Task: estimate the r2SCAN+rVV10//rev-vdW-DF2 result for the reaction Rh(chd)* + O* → Rh(cyclo[CH2CHCHCHCHCH])* + OH* on Rh(111) (chd: 1,3-cyclohexadiene) (remark: this method puts whole depositions too far uphill; the slab's lower magnetic state isn't used).
Answer: reaction energy with each species adsorbed separately -0.36 eV

Q: What does rev-vdW-DF2//r2SCAN+rVV10 give for the reaction MoCl5 → MoCl4* + Cl* at a full inhibitor layer of 1,3-diisopropylimidazol-2-ylidene (bound by IiPr → C9H15N2* + ½ H2; 1.3 per nm²) on bare W(110) slab (A = 1.48 nm² per cell) (remark: not checked against measurements; other bonds change too; the inhibitors move aside, over an unknown barrier)?
A: The reaction energy with the products still adsorbed, referenced to the separated reactants is -6.15 eV.

Task: estimate the optB88-vdW//rev-vdW-DF2 result for the H-transfer step from adsorbed CH2CCH2 to the Ru(10-11) surface, CH2CCH2* → CH2CCH* + H* (remark: not checked against measurements).
Answer: reaction energy with each species adsorbed separately -0.47 eV

Q: What does RPBE//rev-vdW-DF2 give for c-[CH(O)CHCHCHCHCH]* + O* → c-[CCHCHCH(O)CHCH]* + OH* on Mo(110) (remark: not checked against measurements)?
A: The reaction energy with each species adsorbed separately is 1.24 eV.

Task: estimate the rev-vdW-DF2//r2SCAN+rVV10 result for the reaction O-H* + MoO2Cl2 → O-MoO2Cl* + HCl at a full inhibitor layer of butylamine (bound by BuNH2 + OH* → C4H10N* + H2O; 3.6 per nm²), less one molecule per cell, on amorphous Al2O3 with 7.2 OH per nm² (1.11 nm² cell) (remark: not checked against measurements; one patch of a glass that a learned potential made; the slab has a lower form).
Answer: reaction energy with the products still adsorbed, referenced to the separated reactants -0.90 eV

Q: What does rev-vdW-DF2 give for the elementary reaction Ta(NH2)I2* + H* → Ta(NH2)I* + HI* on ε-TaN(10-11) with N termination (remark: this method puts whole depositions too far uphill)?
A: The reaction energy with each species adsorbed separately is 1.98 eV.

Task: estimate the rev-vdW-DF2//r2SCAN+rVV10 result for the reaction O-SiH(NMe2)2* → O-SiH(NMeCH2)* + HNMe2 (hydrogen transfer between ligands; following O-H* + SiH(NMe2)3 → O-SiH(NMe2)2* + HNMe2; the grafted Si is bonded to one O of the surface) on amorphous SiO2 with 4.1 OH groups per square nanometer (A = 1.45 nm² per surface cell) (remark: not checked against measurements; one patch of a glass that a learned potential made).
Answer: reaction energy to the separated products at the best site found 2.54 eV

Task: estimate the optB88-vdW//r2SCAN+rVV10 result for the reaction [C2H3O2]* + Ru(tmm)(CO)3 → [C2H3O2]Ru(tmm)(CO)2* + CO (Ru(tmm)(CO)3 = tricarbonyl(trimethylenemethane)ruthenium) at a full inhibitor layer of acetic acid (bound by AcOH + OH* → C2H3O2* + H2O; 3.8 per nm²), less one molecule per cell, on native-oxide model for ruthenium consisting of a disordered RuO2 layer on Ru(0001) with 3.8 OH per square nanometre (A = 1.57 nm² per cell) (remark: not checked against measurements; its electronic state is in doubt; one patch of a glass that a learned potential made; the reference layer relaxed to a lower form).
Answer: reaction energy with the products still adsorbed, referenced to the separated reactants 0.59 eV and ΔE_rxn (separated reactants → separated products) 0.89 eV